DFT results

- a shorted capacitor of polar (Pca21) Hf0.5Zr0.5O2 (001) between Si-ended CoSi2(001) electrodes, 8 cation planes thick, ordered alloy, fluorite-type CoSi2 strained to fit the film, abrupt single-domain model, polarization counted from cubic fluorite, with 1/2 N added for each outermost cation at its top interface, polarized away from the top interface, at the interface that the polarization points toward: r2SCAN+rVV10 (remark: not checked against measurements; the electrode is strained by up to 5.1%) N_contacts/A for O(film)–Si(electrode) 7.6 per nm², minimum d(O–Si) across the interface (film O, electrode Si) 1.73 Å, average O(film)–Si(electrode) contact distance 1.73 Å, N_contacts/A for Hf(film)–Si(electrode) 15.1 per nm², minimum d(Hf–Si) across the interface (film Hf, electrode Si) 2.81 Å, average Hf(film)–Si(electrode) contact distance 2.95 Å
- capacitor at V = 0 (film: wurtzite Zn₀.₆₇Mg₀.₃₃O (0001), both electrodes: NiSi₂ (111) with Si termination), 8 cation planes thick, ordered alloy with zigzag chains of the rarer cation, fluorite-type NiSi2 strained to fit the film, abrupt single-domain model, at the interface that the polarization points away from: r2SCAN+rVV10 (remark: not checked against measurements) N_contacts/A for O(film)–Si(electrode) 8.6 per nm², minimum d(O–Si) across the interface (film O, electrode Si) 1.77 Å, average O(film)–Si(electrode) contact distance 1.78 Å, N_contacts/A for Mg(film)–Si(electrode) 3.7 per nm², minimum d(Mg–Si) across the interface (film Mg, electrode Si) 2.86 Å, average Mg(film)–Si(electrode) contact distance 2.92 Å